We ran MACE-MPA-0 (machine-learned potential) on Mn$_5$Te$_4$ [I4/m, no. 87] and found that its G$_H$ is 22.13 GPa, its Hill-averaged Young's modulus is 53.54 GPa, its stiffness matrix element C11 is 46.01 GPa, its stiffness matrix element C12 is 30.28 GPa, its stiffness matrix element C13 is 12.33 GPa and its stiffness matrix element C33 is 75.44 GPa.